Crystal & Symmetry & Case & Theory & Remark & Result \\
\hline
monoclinic hafnium dioxide & - & Ir at an interstitial site (Ir_i), charge +1, atom: Hf with 7 O at 2.08 to 2.24 Å and 1 Ir at 2.54 Å, 2.5 Å from the defect & r2SCAN ΔSCF & such values missed their lab check, which had only other elements; the frozen core may make Hf's shifts 10 to 20% too large & Hf 4f core-electron binding energy shift (ΔCEBE) relative to the pristine lattice -0.05 eV; initial-state Hf 4f binding-energy shift with respect to the pristine crystal 0.18 eV; final-state contribution to the Hf 4f core-level shift relative to the perfect crystal -0.23 eV \\
TiN(001)/a-HfO2/TiN(001) MIM structure with 5.2 added oxygen atoms per nm² & - & Hf atom (bonded to 6 O at 2.03 to 2.38 Å and 1 Cl at 2.64 Å; bonded to the added Cl; 3.5 Å into the amorphous HfO2 from the electrode's outer plane) at interstitial Cl (2.3 Å into the amorphous HfO2 from the electrode's outer plane) in a stack & r2SCAN ΔSCF & atoms' shifts narrowly missed their lab check; one small model of the interface; the stack has a lower, rebuilt form; includes a wider rearrangement of the stack; the frozen core made Hf's shifts 21% too large in test molecules & change in the same atom's Hf 4f binding energy on introducing the defect -0.35 eV \\
HfO2 on Ga-terminated GaAs(001) & - & Hf atom (bonded to 6 O at 1.97 to 2.55 Å; 1.9 Å into the amorphous HfO2 from the interface) in a stack & PBEsol ΔSCF on HSE06 geometries & atoms' shifts narrowly missed their lab check; one small model of the interface; the frozen core made Hf's shifts 21% too large in test molecules & hafnium 4f binding energy minus its average over the interior of the amorphous HfO2 layer 0.11 eV; initial-state shift ΔEB of the Hf 4f level relative to its mean in the interior of the amorphous HfO2 0.20 eV; electronic relaxation contribution to the Hf 4f BE shift from the average over interior hafnium atoms of the amorphous HfO2 -0.09 eV \\
non-crystalline HfO2 layer over a non-crystalline SiO2 underlayer & - & Hf atom (bonded to 6 O at 1.97 to 2.73 Å; 2.1 Å from the defect's centre; 4.8 Å into the amorphous HfO2 from the interface) at an O vacancy (charge +1; spin moment 1 μB; 5.5 Å into the amorphous HfO2 from the interface) in a stack & HSE06 ΔSCF & atoms' shifts narrowly missed their lab check; one small model of the interface; the mean of any spin-split line; the frozen core made Hf's shifts 21% too large in test molecules & Hf 4f core-level shift with respect to the mean binding energy in the interior of a-HfO2 without the defect -0.65 eV \\
hafnium zirconate (HfZrO4) & Pc & complex formed by C substituting for O and C substituting for O (C_O–C_O), polar orthorhombic phase, Hf and Zr in alternate (001) planes, charge -2, on the O site with 2 Hf at 2.12 to 2.24 Å and 2 Zr at 2.15 to 2.26 Å and the O site with 2 Zr at 2.03 to 2.16 Å and 1 Hf at 2.13 Å, atom: Hf with 5 O at 2.04 to 2.20 Å and 2 C at 2.15 to 2.24 Å, 2.1 Å from the defect & PBEsol ΔSCF on r2SCAN geometries & such values missed their lab check, which had only other elements; the frozen core may make Hf's shifts 10 to 20% too large & Hf 4f core-electron binding energy shift (ΔCEBE) relative to the pristine lattice -1.40 eV \\
HfO2 on the In-terminated (001) face of InP & - & Hf atom (bonded to 7 O at 2.07 to 2.34 Å; 3.8 Å into the amorphous HfO2 from the interface) in a stack & HSE06 ΔSCF & atoms' shifts narrowly missed their lab check; one small model of the interface; the frozen core made Hf's shifts 21% too large in test molecules & hafnium 4f binding energy minus its average over the interior of the amorphous HfO2 layer 0.40 eV \\
non-crystalline HfO2 layer over a non-crystalline InGaZn4O7 underlayer & - & Hf atom (bonded to 5 O at 1.96 to 2.24 Å; 2.1 Å from the defect's centre; 0.6 Å into the amorphous HfO2 from the interface) at an O vacancy with added NH (charge +4; 0.4 Å into the amorphous InGaZn4O7 from the interface) in a stack & HSE06 ΔSCF & atoms' shifts narrowly missed their lab check; one small model of the interface; includes a wider rearrangement of the stack; atoms move off their sites; the passivant doesn't stay bonded at the defect; the frozen core made Hf's shifts 21% too large in test molecules & Hf 4f core-level shift with respect to the mean binding energy in the interior of a-HfO2 without the defect 0.49 eV \\
amorphous HfO2 on amorphous Al2O3 & - & Hf atom (bonded to 5 O at 2.01 to 2.26 Å; 2.0 Å from the defect's centre; 2.1 Å into the amorphous HfO2 from the interface) at an O vacancy (charge +1; spin moment 1 μB; 3.1 Å into the amorphous HfO2 from the interface) in a stack & HSE06 ΔSCF & atoms' shifts narrowly missed their lab check; one small model of the interface; the mean of any spin-split line; the frozen core made Hf's shifts 21% too large in test molecules & Hf 4f core-level shift with respect to the mean binding energy in the interior of a-HfO2 without the defect 0.12 eV \\